Calculated properties

Task: estimate the HSE06 ΔSCF on r²SCAN+rVV10 geometries result for a C atom (in C3H9OSi; bonded to 3 H and Si; C-Si 1.88 Å) of reacted SiMe3(OH) (split into C3H9OSi (on Hf) and H (on O)) on bare monoclinic HfO2(-111) (coverage 0.76 per nm²) (remark: its lab check passed, but had no case like this; other products may be lower).
Answer: binding energy Eb of the carbon 1s level with respect to the vacuum level of the surface without adsorbates (calibrated to one measured line) 289.05 eV

Task: estimate the HSE06-D3(BJ)//r²SCAN+rVV10 result for the etch step CH2F2(g) → CH2F (on 1 As) + F (on 1 Ga) (CH2F2 breaking its C-F bond) on clean (110) facet of GaAs (1.35 nm² surface cell) (remark: not checked against measurements).
Answer: activation energy Ea with respect to the adsorbed reactant state 1.03 eV, transition-state energy relative to the separated reactants 0.71 eV, activation energy of the reverse reaction 1.60 eV and effective activation energy Ea,eff (greatest rise from any state to any later state) 1.03 eV

Task: estimate the r²SCAN on HSE06 geometries result for a Ge(Al)-Hf(Al) pair in wurtzite aluminium nitride in #186 (charge +1, spin 1/2, about C1 symmetry, nucleus: N with 3 Al at 1.89 to 1.92 Å and 1 Ge at 1.91 Å, 1.91 Å from the atom with the most spin) (remark: this charge is never the stable one; in a test radical the isotropic part was over 25% off the all-electron value).
Answer: a_iso(¹⁴N) 50.2 MHz and axial part b of the ¹⁴N hyperfine interaction (A∥ = a_iso + 2b) 4.89 MHz

Q: What does r²SCAN+rVV10 give for the reaction CH3* + H* → CH4(g) (recombinative desorption) at two top atoms that face each other across a trough (Si-CH3 and Ge-H) on otherwise H-covered Si(110) (1.25 nm² cell)?
A: The change in outward dipole moment per cell from the initial surface to the transition state is 0.08 e Å, the Hirshfeld charge at the TS geometry of the Si atom taking part in the reaction is 0.12 e, the Hirshfeld charge at the TS geometry of the Ge atom taking part in the reaction is -0.03 e, the Hirshfeld charge at the TS geometry of the H atom taking part in the reaction is 0.02 e, the Hirshfeld charge at the TS geometry of the C atom taking part in the reaction is -0.14 e and the Δμz per cell (z outward, surface after the step minus surface before, any gaseous product removed) is -0.11 e Å.

Q: What does HSE06 on r²SCAN geometries give for an In atom (bonded to 6 O; 3.07 Å from the defect) at an O vacancy holding one H (charge -1; as H on metal; the missing O was bonded to 3 In; nearest metals In at 1.4 Å, In at 2.2 Å, In at 2.6 Å, In at 3.6 Å and Ga at 3.8 Å) in In-Ga-Zn oxide (amorphous, 4:1:1 metal atomic ratio) (remark: such values missed their lab check, which had only other elements; a learned potential made the glass; metals trap two of the electrons, and in HSE06 such forms are almost never as stable as charge +1; includes a lasting rearrangement of the glass)?
A: The ¹¹⁵In quadrupole coupling C_Q (eQV_zz/h) is 250 MHz.

Task: estimate the r²SCAN + one-dimensional multiphonon theory with HSE06 coupling result for the point defect Mo(Zn) in wurtzite zinc monoxide (total magnetization (μB): 1 for q = +3, 2 for q = +2) (remark: other routes probably dominate; the repulsion is overstated; such values missed their lab check badly, and real capture can be far faster).
Answer: hole-capture cross section of the +2 charge state at 300 K, direct multiphonon process 1.9e-24 cm²

Task: estimate the HSE06-D3(BJ)//r²SCAN+rVV10 with a ωB97M-V cluster correction result for the etch step (*C)2(*CH)CH + H2O(g) → (*C)(*CH)CH(OH) + *CH (H2O breaking the C-C back bond) on mono-H-terminated diamond(100)-(2×1) with one H per dimer atom (1.01 nm² surface cell) (remark: r2SCAN+rVV10 missed its lab check on barriers).
Answer: activation energy Ea with respect to the adsorbed reactant state 5.60 eV, transition-state energy relative to the separated reactants 5.50 eV, activation energy of the reverse reaction 1.92 eV and effective activation energy Ea,eff (greatest rise from any state to any later state) 5.60 eV

Q: What does optB88-vdW//rev-vdW-DF2 give for the reaction AlH(dmap)* → Al(dmap)* + H* on Al-terminated NiAl(100) (dmap: 1-dimethylamino-2-propoxide) (remark: this method puts whole depositions too far uphill)?
A: The reaction energy E_rxn, non-interacting separate adsorbates is -0.04 eV.

Task: estimate the B2GP-PLYP-D3(BJ)//ωB97X-D3(BJ) result for the gas-phase electron-impact dissociative ionization MgCl(NiPr2) + e⁻ → Mg(NiPr2)⁺ (rearranged) + Cl + 2e⁻ (remark: not checked against measurements).
Answer: 0 K thermochemical threshold energy 11.33 eV

Q: What does PBEsol ΔSCF on r²SCAN+rVV10 geometries give for a C atom (in C5H5Ni; bonded to H, 2 C and Ni; one of 2 alike) of the adsorbed product of the step N-H* + NiCp2 → N-Ni(C5H5)* + CpH on β-Si3N4 (0001) with surface densities of 6.0 nm⁻² for NH2 and 6.0 nm⁻² for NH (adsorbed at an areal density of 0.67/nm²) (remark: not checked against measurements; the product may have lower forms)?
A: The EB(C 1s) − EB(C 1s of C bonded to 4 H in gas-phase CH4) is -3.28 eV.

Q: What does ωB97X-D3(BJ) give for the gas-phase ligand exchange Rh(hfac)(CO)2 + SiH2Cl2 → RhCl(CO)2 + SiH2ClOC(CF3)(CHC(CF3)(O)) (hfac: hexafluoroacetylacetonate)?
A: The length of the new rhodium–chlorine bond in the first reaction product is 2.24 angstrom, the Mayer bond order (MBO) of the newly formed Rh–Cl bond in the first product is 0.84, the Hirshfeld stockholder charge on the first product's rhodium atom is 0.27 e, the d(Si–O) of the new bond in the second product is 1.68 angstrom, the BO_Mayer(Si–O) of the new bond in product 2 is 1.07 and the Hirshfeld charge of the silicon atom in the second product is 0.40 e.

Q: What does r²SCAN+rVV10//rev-vdW-DF2 give for decomposition of adsorbed SiCl(CH3)3 to adsorbed SiCl(CH3)2 and adsorbed CH3 on the Cu(111) surface (remark: not checked against measurements)?
A: The reaction energy E_rxn, non-interacting separate adsorbates is 0.25 eV.

Q: What does DD-RSH-CAM give for the point defect Ru(La) in rhombohedral lanthanum aluminium oxide?
A: The ZPL for capture of a valence-band hole (initial charge state -1) is 3.36 eV, the reorganization energy for hole capture by the q = -1 defect is 1.05 eV, the average phonon energy ⟨ħω⟩ for hole trapping at a defect of charge -1 is 71 meV, the lower bound to the Huang-Rhys S factor for hole capture at a centre in charge state -1 is 14.9, the classical activation energy for non-radiative capture of a hole by the defect with charge -1 is 1.27 eV and the luminescence band maximum for radiative capture of a hole by the defect with charge -1 is 2.31 eV.

Task: estimate the r²SCAN result for an O atom (neighbours Ga at 1.85 Å (which has 4 O), Ga at 1.87 Å (4 O), Zn at 1.94 Å (3 O); 2.62 Å from the defect) at an O vacancy (charge 0; the missing O was bonded to 2 In, 1 Ga and 1 Zn; nearest metals Zn at 1.7 Å, In at 2.1 Å, In at 2.1 Å, Ga at 2.5 Å and In at 3.3 Å) in In-Ga-Zn oxide (amorphous, 1:2:1 metal atomic ratio) (remark: not checked against measurements; a learned potential made the glass; with the core hole its sign may differ).
Answer: initial-state O 1s core-level shift (CLS) from the mean O binding energy in the defect-free film 0.20 eV and O 1s binding energy shift without final-state effects, relative to the same atom in the absence of the defect 0.32 eV

Task: estimate the LAK on r²SCAN geometries result for a Zn atom (bonded to 4 O at 1.90 to 2.08 Å) in amorphous In-Ga-Zn oxide (In:Ga:Zn = 1:3:6) (defect-free, quenched sample 5) (remark: such values missed their lab check; a learned potential made the glass).
Answer: ⁶⁷Zn NMR quadrupolar coupling parameter C_Q -23.0 MHz

Q: What does a mean-field microkinetic model on RPBE//rev-vdW-DF2 (worse than guessing on published processes) give for thermal NiCp2/(CH3)3CNH2 ALD of Ni on Ni(111) (doses: 10 Pa for 2 s then 100 Pa for 10 s, with 5 s purges) (remark: this model missed its lab check; the model has no sink for the precursor's carbon, so any that stays limits growth; no growth of Ni; that may be false, as this functional puts deposition too far uphill)?
A: The net Ni loading per cycle at T = 100 °C is 0.00 atoms/nm², the net Ni loading per cycle at T = 200 °C is 0.00 atoms/nm², the net Ni loading per cycle at T = 300 °C is 0.00 atoms/nm² and the net Ni loading per cycle at T = 400 °C is 0.00 atoms/nm².